* Cs3KHf2O6 (P21/m): Boltzmann equation in the hybrid HSE06 wave-like tunneling fraction of κL at 300 K from the Boltzmann transport equation with HSE06 35.00 %, ratio of maximum to minimum directional lattice thermal conductivity at 300 K from the Boltzmann transport equation with HSE06 3.46, LTC in the most thermally resistive direction at 300 K from the phonon Boltzmann equation at the HSE06 level 0.42 W/m·K, HSE06-BTE average phonon linewidth normalized by frequency at 300 K 7.20 %, HSE06 lattice thermal conductivity κ_lat at 300 K, averaged over x, y and z 0.79 W/m·K
* Ba3Cu2O5 (Immm): Boltzmann equation in the hybrid HSE06 wave-like tunneling fraction of κL at 300 K from the Boltzmann transport equation with HSE06 8.06 %, HSE06-BTE average phonon linewidth normalized by frequency at 300 K 3.46 %